amorphous In-Ga-Zn-O (In:Ga:Zn = 4:1:1), O atom (bonded to 1 In, 1 Ga and 1 Zn at 1.81 to 2.08 Å), quenched, defect-free, sample ID 2 by HSE06 on r2SCAN geometries (remark: such values missed their lab check; a learned potential made the glass) => quadrupole coupling C_Q of ¹⁷O 5.27 MHz
amorphous In-Ga-Zn-O (In:Ga:Zn = 1:1:2), O atom (bonded to 2 In and 2 Zn; 2.96 Å from the defect) at interstitial H (charge -1; as H on metal; nearest metals Zn at 1.7 Å, In at 2.1 Å, Zn at 2.3 Å, Ga at 2.6 Å and In at 3.2 Å) by r2SCAN (remark: such values missed their lab check; a learned potential made the glass; usually not the lowest form at this charge; the sign means little, as η is near 1) => quadrupole coupling C_Q of ¹⁷O 1.84 MHz, field-gradient asymmetry η 0.94
amorphous-phase InGaZnO4, O atom (bonded to 1 In, 1 Ga and 2 Zn; 3.96 Å from the defect) at interstitial H (charge +1; as a hydroxyl; nearest metals Ga at 2.4 Å, Ga at 2.5 Å, Zn at 2.7 Å, Ga at 3.0 Å and Ga at 3.1 Å) by LAK on r2SCAN geometries (remark: such values missed their lab check; a learned potential made the glass) => quadrupole coupling C_Q of ¹⁷O 2.98 MHz
amorphous In-Ga-Zn-O (In:Ga:Zn = 10:1:1), O atom (bonded to 2 In and 1 Ga at 1.83 to 2.14 Å), quenched, defect-free, sample ID 4 by r2SCAN (remark: such values missed their lab check; a learned potential made the glass) => quadrupole coupling C_Q of ¹⁷O 5.30 MHz, field-gradient asymmetry η 0.72
a-InZnO (In:Zn = 1:3), O atom (bonded to 4 Zn; 3.70 Å from the defect) at an O vacancy (charge +2; the missing O was bonded to 1 In and 3 Zn; nearest metals Zn at 1.7 Å, In at 2.0 Å, Zn at 2.6 Å, Zn at 3.1 Å and Zn at 3.2 Å) by LAK on r2SCAN geometries (remark: such values missed their lab check; a learned potential made the glass) => quadrupole coupling C_Q of ¹⁷O 2.73 MHz
amorphous In-Ga-Zn-O (In:Ga:Zn = 4:2:3), O atom (bonded to 1 In, 1 Ga and 1 Zn; 2.80 Å from the defect) at an O vacancy holding one H (charge +1; as H on metal; the missing O was bonded to 2 In and 2 Ga; nearest metals Ga at 1.8 Å, Ga at 2.1 Å, In at 2.5 Å, In at 2.5 Å and Zn at 3.2 Å) by HSE06 on r2SCAN geometries (remark: such values missed their lab check; a learned potential made the glass) => quadrupole coupling C_Q of ¹⁷O 5.22 MHz
amorphous In-Ga-Zn oxide (In:Ga:Zn = 3:1:1), O atom (bonded to 1 In, 1 Ga and 2 Zn at 1.91 to 2.47 Å), defect-free, quenched sample 1 by LAK on r2SCAN geometries (remark: such values missed their lab check; a learned potential made the glass) => quadrupole coupling C_Q of ¹⁷O -3.25 MHz
a-InZnO (In:Zn = 1:1), O atom (bonded to 1 In and 3 Zn; 3.35 Å from the defect) at an O vacancy (charge 0; the missing O was bonded to 2 In and 3 Zn; nearest metals Zn at 1.7 Å, In at 2.0 Å, Zn at 2.2 Å, Zn at 2.6 Å and In at 2.6 Å) by r2SCAN (remark: such values missed their lab check; a learned potential made the glass) => quadrupole coupling C_Q of ¹⁷O -2.61 MHz, field-gradient asymmetry η 0.68
amorphous In-Ga-Zn-O (In:Ga:Zn = 2:2:1), O atom (bonded to 2 In, 1 Ga and 1 Zn at 1.96 to 2.19 Å), quenched, defect-free, sample ID 5 by r2SCAN with semicore states (remark: such values missed their lab check; a learned potential made the glass) => quadrupole coupling C_Q of ¹⁷O 4.61 MHz
a-InZnO (In:Zn = 1:2), O atom (bonded to 2 In and 2 Zn; 3.87 Å from the defect) at interstitial H (charge -1; as a hydroxyl; nearest metals Zn at 2.3 Å, Zn at 2.4 Å, Zn at 2.5 Å, In at 2.8 Å and Zn at 3.0 Å) by r2SCAN (remark: such values missed their lab check; a learned potential made the glass; metals trap two of the electrons, and in HSE06 such forms are almost never as stable as charge +1) => quadrupole coupling C_Q of ¹⁷O 2.77 MHz, field-gradient asymmetry η 0.72
amorphous-phase Ga2O3, O atom (bonded to 3 Ga; 3.90 Å from the defect) at an O vacancy (charge +2; the missing O was bonded to 3 Ga; nearest metals Ga at 2.3 Å, Ga at 2.4 Å, Ga at 2.7 Å, Ga at 3.0 Å and Ga at 3.3 Å) by LAK on r2SCAN geometries (remark: such values missed their lab check; a learned potential made the glass) => quadrupole coupling C_Q of ¹⁷O -5.43 MHz
amorphous In-Ga-Zn-O (In:Ga:Zn = 1:3:6), O atom (neighbours Zn at 2.01 Å (which has 3 O), In at 2.07 Å (5 O), In at 2.08 Å (5 O); 3.13 Å from the defect) at an O vacancy holding one H (charge -1; as H on metal; the missing O was bonded to 1 Ga and 3 Zn; nearest metals Ga at 1.7 Å, Zn at 2.0 Å, Zn at 2.7 Å, Zn at 3.1 Å and Zn at 3.2 Å) by r2SCAN (remark: such values missed their lab check; a learned potential made the glass; it may ionize in a larger cell; metals trap two of the electrons, and in HSE06 such forms are almost never as stable as charge +1) => quadrupole coupling C_Q of ¹⁷O 5.38 MHz, field-gradient asymmetry η 0.56
amorphous In-Ga-Zn-O (In:Ga:Zn = 1:2:1), O atom (bonded to 1 In and 2 Ga; 2.83 Å from the defect) at interstitial H (charge -1; as H on metal; nearest metals Zn at 1.6 Å, Ga at 1.8 Å, In at 3.1 Å, Ga at 3.2 Å and Ga at 3.2 Å) by LAK on r2SCAN geometries (remark: such values missed their lab check; a learned potential made the glass; usually not the lowest form at this charge) => quadrupole coupling C_Q of ¹⁷O 5.90 MHz
a-InGaO (In:Ga = 1:5), O atom (bonded to 3 Ga; 2.52 Å from the defect) at an O vacancy (charge 0; the missing O was bonded to 4 Ga; nearest metals Ga at 1.3 Å, Ga at 1.6 Å, Ga at 2.3 Å, Ga at 2.3 Å and Ga at 3.4 Å) by LAK on r2SCAN geometries (remark: such values missed their lab check; a learned potential made the glass) => quadrupole coupling C_Q of ¹⁷O 5.69 MHz
amorphous In-Ga-Zn-O (In:Ga:Zn = 2:1:1), O atom (bonded to 2 In and 1 Zn; 2.77 Å from the defect) at an O vacancy (charge 0; the missing O was bonded to 3 In and 1 Zn; nearest metals Zn at 1.8 Å, In at 1.9 Å, In at 2.1 Å, In at 2.2 Å and In at 3.6 Å) by r2SCAN (remark: such values missed their lab check; a learned potential made the glass; includes a lasting rearrangement of the glass; the sign means little, as η is near 1) => quadrupole coupling C_Q of ¹⁷O 2.51 MHz, field-gradient asymmetry η 0.97